r²SCAN run on Ti3ZnN (Pm-3m), dilute Ga solute (remark: it replaces Zn) finished: solution energy E_sol at solute saturation = 0.40 eV, relaxation volume ΔV_rel = 0.1 Å³ per solute atom